Simulation summary

Within rev-vdW-DF2, C2H4 overlayer on Ir(100) (1.19 nm² cell) is found to have a work function (3.4 per nm²) of 4.68 eV, a mean Bader charge per adsorbate (3.4 per nm²) of -0.15 e, a work function (4.2 per nm²) of 4.55 eV, a mean Bader charge per adsorbate (4.2 per nm²) of -0.17 e, a work function (5.0 per nm²) of 4.43 eV and a mean Bader charge per adsorbate (5.0 per nm²) of -0.18 e. Zr(NMe2)4 adsorbed on GaN(0001), with NH2 on three in four of the top Ga atoms and NH3 on the rest (coverage 0.95 per nm², intact) was studied in HSE06-D3//r²SCAN+rVV10 (remark: not checked against measurements; the slab has an unscreened polarization field), where its adsorption energy (negative if bound) equals -0.82 eV. An O atom (bonded to 4 In; 2.74 Å from the defect) at interstitial H (charge -1; as a hydroxyl; nearest metals In at 2.6 Å, In at 2.7 Å, In at 2.7 Å, In at 2.7 Å and In at 2.9 Å) in amorphous In2O3 was studied in HSE06 on r²SCAN geometries (remark: such values missed their lab check; a learned potential made the glass; it may ionize in a larger cell; metals trap two of the electrons, and in HSE06 such forms are almost never as stable as charge +1), where its quadrupole coupling C_Q of ¹⁷O equals 2.68 MHz. Within r²SCAN+rVV10, polar orthorhombic Hf0.5Zr0.5O2 (space group 29) with a cation-site Sn fraction of 6.25% ((001) film at +2% biaxial strain, one quasi-random Hf15Zr15Sn2O64 cell, uniform polarization reversal with the polar and spacer layers swapping roles) is found to have a mean travel of the anions relative to the cations of 0.491 Å and an effective charge of an anion over its travel of -1.86 e. An O atom (bonded to 2 Ga and 1 Zn; 2.56 Å from the defect) at interstitial H (charge -1; as a hydroxyl; nearest metals Ga at 2.3 Å, Zn at 2.5 Å, Zn at 2.8 Å, Ga at 2.9 Å and In at 2.9 Å) in amorphous oxide with a metal composition of In:Ga:Zn = 2:3:1 was studied in LAK on r²SCAN geometries (remark: such values missed their lab check; a learned potential made the glass; it may ionize in a larger cell; metals trap two of the electrons, and in HSE06 such forms are almost never as stable as charge +1), where its quadrupole coupling C_Q of ¹⁷O equals 4.47 MHz. HF attack in aqueous solution that breaks the Si–Si bond of the silicon model compound SiH3-SiH3 (no further explicit waters, etchant at 1 mol/L, direct path with no adduct) was studied in LC-ωPBE-D3(BJ)/SMD//B3LYP-D4 (remark: this method missed its lab check), where its Gibbs energy barrier at 25 °C (largest rise from the reactants or any minimum reached first) equals 189.6 kJ/mol and its log10 of the Eyring rate per bond in s⁻¹ (25 °C, 1 mol/L of etchant) equals -20.4. Within r²SCAN+rVV10 on rescaled r²SCAN geometries, interstitial P (P_i) diffusion in RhSi (rhodium silicide) (space group Pnma) (at rest P takes a site of Si and pushes that atom out) (remark: not checked against measurements; the lowest interstitial has a host atom off its site, which may take a high barrier to reach; in the undisturbed crystal it would dissolve less, bind to vacancies more strongly and perhaps move faster; one hop wasn't confirmed by a DFT saddle, so a barrier may be higher; reaching this path from the most stable site may cost more) is found to have a migration barrier for diffusion along [010] (without zero-point energy) of 1.04 eV and a migration barrier for diffusion along [010] (with zero-point energy from r2SCAN) of 1.03 eV. An O atom (neighbours Ga at 1.83 Å (which has 4 O), Zn at 1.96 Å (4 O), Zn at 1.99 Å (4 O), Zn at 2.44 Å (5 O)) in amorphous Ga-Zn oxide (Ga:Zn = 1:5) (defect-free, quenched sample 7, 1 eV broadening, energy scale calibrated to ZnO's measured peak) was studied in r²SCAN with half a core hole (remark: not checked against measurements; a learned potential made the glass), where its peak cross-section of the O K-edge absorption (1st of 4 peaks) equals 0.98 Mb, its peak cross-section of the O K-edge absorption (2nd of 4 peaks) equals 0.95 Mb, its peak cross-section of the O K-edge absorption (3rd of 4 peaks) equals 1.07 Mb and its peak cross-section of the O K-edge absorption (4th of 4 peaks) equals 0.44 Mb. Zn-site Sb in zinc-blende ZnTe (net spin 1 μB at charge +2 and 0 μB at charge +1) was studied in DD-r²SCAN (remark: such values missed their lab check), where its relaxation energy (charge +2, from the geometry of charge +1) equals 0.17 eV, its Huang Rhys factor (charge +2, from the geometry of charge +1) equals 11, its effective phonon energy (charge +2, along the +2/+1 configuration coordinate) equals 14 meV, its relaxation energy (charge +1, from the geometry of charge +2) equals 0.20 eV, its Huang Rhys factor (charge +1, from the geometry of charge +2) equals 12 and its effective phonon energy (charge +1, along the +2/+1 configuration coordinate) equals 15 meV. Within LAK with a full core hole on r²SCAN geometries, an O atom (neighbours Ga at 1.92 Å (which has 5 O), In at 2.13 Å (6 O), In at 2.14 Å (6 O), In at 2.38 Å (6 O)) in amorphous In-Ga oxide (In:Ga = 1:2) (defect-free, quenched sample 3, 1 eV broadening, energy scale calibrated to ZnO's measured peak) (remark: such values missed their lab check; a learned potential made the glass) is found to have an onset of the O K-edge absorption (where the cross-section reaches 0.25 Mb) of 531.89 eV, a centroid of the O K-edge absorption (over 528 to 548 eV) of 538.69 eV, a peak energy of the O K-edge absorption (1st of 4 peaks) of 533.8 eV, a peak energy of the O K-edge absorption (2nd of 4 peaks) of 536.2 eV, a peak energy of the O K-edge absorption (3rd of 4 peaks) of 539.7 eV and a peak energy of the O K-edge absorption (4th of 4 peaks) of 544.0 eV. An O atom (bonded to 3 Ga; 2.63 Å from the defect) at an O vacancy (charge +2; the missing O was bonded to 2 Ga and 1 Zn; nearest metals Ga at 2.0 Å, Ga at 2.4 Å, Zn at 2.9 Å, Ga at 3.0 Å and Zn at 3.7 Å) in amorphous Ga-Zn oxide (Ga:Zn = 2:1) was studied in DFT-r2SCAN (remark: not checked against measurements; a learned potential made the glass; includes a lasting rearrangement of the glass; without the cell's charged background, about 0.2 eV higher per unit of positive charge; with the core hole its sign may differ), where its initial-state O 1s binding-energy shift (relative to its element's mean in the defect-free film) equals 0.28 eV and its initial-state O 1s binding-energy shift (relative to the same atom without the defect) equals 0.29 eV. Within DFT (LDA), layered hexagonal phase of AlN containing calcium at 8.33% and hafnium at 8.33% of the cation sites, constrained to stay flat (clamped to the wurtzite phase's (0001) plane at +3% biaxial strain, one quasi-random Al40Ca4Hf4N48 cell) (remark: not checked against measurements) is found to have a lattice constant a of 3.281 Å and a lattice constant c of 4.339 Å. a shorted FeCAP made of (001)-oriented Pca21 Hf0.5Zr0.5O2 and (100)-oriented, oxygen-terminated IrO2 electrodes (10 cation planes thick, ordered alloy, rutile IrO2 strained to fit the film, abrupt single-domain model, polarization counted from cubic fluorite, at the interface that the polarization points away from) was studied in r²SCAN+rVV10 (remark: not checked against measurements; the film became distorted at an interface; the film reconstructed here), where its areal density of contacts from the film's Hf to the electrode's Ir equals 6.3 per nm², its shortest length of contacts from the film's Hf to the electrode's Ir equals 3.06 Å and its mean length of contacts from the film's Hf to the electrode's Ir equals 3.23 Å. Sr:ZrO2 in the antipolar Pbca phase, 6.25 cation% Sr, with compensating V_O on 3.12% of O sites (clamped to the polar phase's (001) plane at 0% biaxial strain, in its own lowest orientation, one quasi-random Zr30Sr2O62 cell) was studied in DFT-PBEsol (remark: not checked against measurements), where its shortest edge of the pseudocubic cell equals 5.056 Å, its middle edge of the pseudocubic cell equals 5.137 Å and its longest edge of the pseudocubic cell equals 5.279 Å. Within HSE06 on r²SCAN geometries, an O atom (bonded to 2 In and 1 Ga; 1.66 Å from the defect) at interstitial H (charge -1; as a hydroxyl; nearest metals Ga at 2.5 Å, Zn at 2.5 Å, In at 3.0 Å, In at 3.0 Å and Ga at 3.0 Å) in amorphous oxide with a metal composition of In:Ga:Zn = 1:3:6 (remark: such values missed their lab check; a learned potential made the glass; it may ionize in a larger cell; metals trap two of the electrons, and in HSE06 such forms are almost never as stable as charge +1) is found to have a quadrupole coupling C_Q of ¹⁷O of 2.75 MHz. Within PBEsol on r²SCAN geometries, a struck Mo lattice atom in MoS2 (molybdenum disulphide) (2H polytype, bonded to 6 S, 150-atom cell at 0 K, at r2SCAN+rVV10's lattice, kicked about 3° off [10-10], 65° from pointing at a bonded neighbour, on a line that passes 1.4 Å from the Mo atom 2.8 Å ahead, one trajectory after a recoil of 51.4 eV) (remark: not checked against measurements) is found to have a potential energy over the perfect crystal's (at the trajectory's highest frame) of 38.40 eV.